DFT results

Compound & Symmetry & Case & Theory & Remark & Result \\
\hline
TiNbVW & F-43m & - & HSEsol+SOC & - & near-Fermi-level density of states (DOS, window half-width ≈ 0.2 eV) 1.258 states/eV per atom; average band velocity magnitude at E$_F$ 4.655 10⁵ m/s \\
RbK2TlBr4 & P2/m & - & r2SCAN & - & d$_{min}$(Rb–first shell) 3.410 Å; longest center-to-vertex distance in the Rb coordination polyhedron 3.413 Å \\
Ca$_3$ZnO$_4$ & Pm & - & MACE-MPA-0 (machine-learned potential) & - & formation enthalpy -2.6 eV/atom \\
AgAl$_5$ & Pmmm & - & HSE06 & doubtful & near-Fermi-level density of states (DOS, window half-width ≈ 0.2 eV) 0.302 states/eV per atom \\
In2Ga2AlSb5 & I-4m2 & - & PET-OMAD-S (machine-learned potential) & - & compression modulus 44 GPa \\
TiPdNiGa & F-43m & - & SCAN & - & near-Fermi-level density of states (DOS, window half-width ≈ 0.2 eV) 0.764 states/eV per atom; average band velocity magnitude at E$_F$ 3.090 10⁵ m/s \\
Al$_4$TeSe$_2$S & Pm & - & r2SCAN+D3(BJ) & - & maximum zone-centre vibrational frequency of the computational cell 465.6 cm^-1 \\
MoZnSb & I4mm & - & HSE06 & doubtful: it includes the strain energy of another functional's geometry & formation enthalpy 0.2 eV/atom \\
NiHf & P2$_1$/m & - & BEEF-vdW & - & lowest zone-center optical phonon frequency (negative if imaginary) 91.27 cm^-1 \\
Sn$_2$TiS$_3$Se$_3$ & P3m1 & under 2 GPa & rVV10 & without LO-TO splitting & top zone-centre optical mode 329 cm^-1 \\
AgTlInAlF$_6$ & F$\bar{4}$3m & - & PET-MAD-S 1.6 (machine-learned potential) & - & formation enthalpy -2.6 eV/atom \\
CaYZn$_2$ & Fm$\bar{3}$m & - & PBEsol & - & resistivity ρ at 300 K 27 μΩ·cm \\
RbCd2BO3Cl2 & R32 & - & r2SCAN+D3(BJ) & - & mean atomic volume 25 Å3/atom \\
BaSrZnN2 & I4mm & - & PBE0 & - & computed E$_g$^dir 2.236 eV \\
HgIn$_4$As$_4$O & R3m & - & r2SCAN & - & computed band gap 0.0 eV \\
La$_2$Pt$_3$Si & Pmm2 & - & r2SCAN & - & elastic-constant Debye temperature T$_D$ 180.0 K \\